[r²SCAN] Y₄MgAg₅ (P4/mmm, #123): average partial charge on yttrium by Bader partitioning = 1.59 e, average partial charge on magnesium by Bader partitioning = 1.48 e, average partial charge on silver by Bader partitioning = -1.57 e
[r2SCAN+rVV10] C₆H₃ClN₃S₂Se₂ (P2₁2₁2₁, #19): average partial charge on carbon by Bader partitioning = 0.39 e, average partial charge on hydrogen by Bader partitioning = 0.06 e, average partial charge on nitrogen by Bader partitioning = -1.34 e, average partial charge on selenium by Bader partitioning = 0.34 e, average partial charge on sulfur by Bader partitioning = 0.51 e, average partial charge on chlorine by Bader partitioning = -0.22 e
[r²SCAN] Ta5Nb4Pt (P4/mmm): average partial charge on tantalum by Bader partitioning = 0.21 e, average partial charge on niobium by Bader partitioning = 0.13 e, average partial charge on platinum by Bader partitioning = -1.59 e
[r2SCAN+rVV10] C14H22N8O12 (P-1): average partial charge on carbon by Bader partitioning = 0.23 e, average partial charge on hydrogen by Bader partitioning = 0.24 e, average partial charge on oxygen by Bader partitioning = -0.58 e, average partial charge on nitrogen by Bader partitioning = -0.18 e
[r²SCAN] CaSi₂B₂O₈ (P-1, #2): average partial charge on calcium by Bader partitioning = 1.66 e, average partial charge on silicon by Bader partitioning = 3.33 e, average partial charge on boron by Bader partitioning = 2.43 e, average partial charge on oxygen by Bader partitioning = -1.65 e
[r²SCAN] Ti5AuGa4 (P4/mmm): average partial charge on titanium by Bader partitioning = 1.02 e, average partial charge on gold by Bader partitioning = -1.20 e, average partial charge on gallium by Bader partitioning = -0.98 e
[r²SCAN] La₂MgCo₂ (Immm, #71): average partial charge on lanthanum by Bader partitioning = 1.03 e, average partial charge on magnesium by Bader partitioning = 1.05 e, average partial charge on cobalt by Bader partitioning = -1.56 e
[r²SCAN] Ag₃SbCl₂F₆ (C2/m, #12): average partial charge on silver by Bader partitioning = 0.68 e, average partial charge on antimony by Bader partitioning = 3.38 e, average partial charge on chlorine by Bader partitioning = -0.54 e, average partial charge on fluorine by Bader partitioning = -0.73 e
[r²SCAN] Rh₂Ir₃ (I4/mmm, #139): average partial charge on rhodium by Bader partitioning = 0.10 e, average partial charge on iridium by Bader partitioning = -0.07 e
[r2SCAN+rVV10] C10H10S8 (P-1): average partial charge on carbon by Bader partitioning = -0.22 e, average partial charge on hydrogen by Bader partitioning = 0.07 e, average partial charge on sulfur by Bader partitioning = 0.19 e
[r2SCAN+U] Cr3B7O13I (F-43c): average partial charge on chromium by Bader partitioning = 1.48 e, average partial charge on boron by Bader partitioning = 2.43 e, average partial charge on oxygen by Bader partitioning = -1.60 e, average partial charge on iodine by Bader partitioning = -0.68 e
[r2SCAN+U] BaNi₂(PO₄)₂ (R-3, #148): average partial charge on barium by Bader partitioning = 1.71 e, average partial charge on nickel by Bader partitioning = 1.40 e, average partial charge on phosphorus by Bader partitioning = 3.85 e, average partial charge on oxygen by Bader partitioning = -1.53 e
[r²SCAN] ZrNiCuIn (F-43m): average partial charge on zirconium by Bader partitioning = 1.48 e, average partial charge on nickel by Bader partitioning = -0.86 e, average partial charge on copper by Bader partitioning = -0.57 e, average partial charge on indium by Bader partitioning = -0.04 e
[r2SCAN+U] ZnMnTeO₆ (P-31c, #163): average partial charge on zinc by Bader partitioning = 1.47 e, average partial charge on manganese by Bader partitioning = 2.02 e, average partial charge on tellurium by Bader partitioning = 3.42 e, average partial charge on oxygen by Bader partitioning = -1.15 e
[r²SCAN] W₃Mo₈ (C2/m, #12): average partial charge on tungsten by Bader partitioning = -0.13 e, average partial charge on molybdenum by Bader partitioning = 0.05 e
[r²SCAN] Ba₂Ca₃Pt₄ (P2₁/c, #14): average partial charge on barium by Bader partitioning = 1.20 e, average partial charge on calcium by Bader partitioning = 1.35 e, average partial charge on platinum by Bader partitioning = -1.62 e
[r²SCAN] La₂RhCu₃Sn₄ (P-4m2, #115): average partial charge on lanthanum by Bader partitioning = 1.54 e, average partial charge on rhodium by Bader partitioning = -0.98 e, average partial charge on copper by Bader partitioning = -0.43 e, average partial charge on tin by Bader partitioning = -0.20 e
[r2SCAN+rVV10] C12H14CdCl2N2 (P21/c): average partial charge on nitrogen by Bader partitioning = -1.33 e, average partial charge on hydrogen by Bader partitioning = 0.06 e, average partial charge on cadmium by Bader partitioning = 1.23 e, average partial charge on carbon by Bader partitioning = 0.16 e, average partial charge on chlorine by Bader partitioning = -0.69 e
[r2SCAN+U] YbVO₃ (P-1, #2): average partial charge on ytterbium by Bader partitioning = 2.00 e, average partial charge on vanadium by Bader partitioning = 2.02 e, average partial charge on oxygen by Bader partitioning = -1.34 e
[r²SCAN] CsCl-type TaRu: average partial charge on tantalum by Bader partitioning = 1.19 e, average partial charge on ruthenium by Bader partitioning = -1.19 e
[r²SCAN] Ti₆C₃O₂ (C2/m, #12): average partial charge on titanium by Bader partitioning = 1.52 e, average partial charge on carbon by Bader partitioning = -2.05 e, average partial charge on oxygen by Bader partitioning = -1.49 e
[r²SCAN] FeNi₃Pt (P-1, #2): average partial charge on iron by Bader partitioning = 0.56 e, average partial charge on nickel by Bader partitioning = 0.06 e, average partial charge on platinum by Bader partitioning = -0.74 e
[r²SCAN] MgSc₂S₄ (Pnma, #62): average partial charge on magnesium by Bader partitioning = 1.68 e, average partial charge on scandium by Bader partitioning = 1.91 e, average partial charge on sulfur by Bader partitioning = -1.37 e
[r²SCAN] LaZrNi₂P₂ (P-3m1, #164): average partial charge on lanthanum by Bader partitioning = 1.48 e, average partial charge on zirconium by Bader partitioning = 1.76 e, average partial charge on nickel by Bader partitioning = -0.45 e, average partial charge on phosphorus by Bader partitioning = -1.17 e